DFT results

[ωB97M-V//r2SCAN+rVV10] hydroxylated low-cristobalite SiO2(101) with 4.9 non-geminal silanols per nm², etch step (*O)2(*S)SiF + HF(g) + HF(g) → (*O)(*S)SiF2 + *OH + HF(g) (HF breaking the Si-O back bond, with a second HF as the proton's relay; S in place of one of the site's O neighbours), lateral cell area of 1.63 nm² (remark: not checked against measurements): co-adsorption energy of both molecules before reaction (negative if bound) = -1.19 eV, reaction energy (from the separated reactants to the separated products) = 0.15 eV, reaction energy (from the separated reactants to the separated products, at the best site found) = -0.29 eV, reaction energy (from the separated reactants to the adsorbed products, before desorption) = -0.41 eV